First-principles data

Y8RuAg2 (C2/m) by r²SCAN -> calculated VBM–CBM gap 0.0 eV
Tl3In3CrBr8 (C2/m) by HSE -> calculated VBM–CBM gap 2.1 eV
Ba2BiZrO6 (P-1) by r²SCAN -> calculated VBM–CBM gap 0.0 eV
LiSmCu2P2 (P-3m1) by HSE (remark: 4f levels left out) -> calculated VBM–CBM gap 0.0 eV
Cs4AtBr3 (Cmmm) by HSE -> calculated VBM–CBM gap 4.6 eV
InCrF3 (C2/m) by HSE -> calculated VBM–CBM gap 1.5 eV
RbHg2InF8 (P-1) by r²SCAN -> calculated VBM–CBM gap 2.6 eV
Ca2MnN2 (C2/m) by HSE -> calculated VBM–CBM gap 0.7 eV
Cs6ZnFeO5 (Cm) by HSE -> calculated VBM–CBM gap 2.6 eV
C11H12Cl2 (P-1) by HSE -> calculated VBM–CBM gap 6.0 eV
TlCeS2 (R-3m) by HSE -> calculated VBM–CBM gap 2.5 eV
CaHoCuSe3 (Cmcm) by HSE (remark: 4f levels left out) -> calculated VBM–CBM gap 1.8 eV
RbK2MnH6 (Fm-3m) by r²SCAN -> calculated VBM–CBM gap 0.6 eV
Ba5Bi2P (C2/c) by HSE -> calculated VBM–CBM gap 0.0 eV
KGaBiH (P3m1) by HSE -> calculated VBM–CBM gap 0.5 eV
NdPdAs (P6_3/mmc) by HSE (remark: 4f levels left out) -> calculated VBM–CBM gap 0.0 eV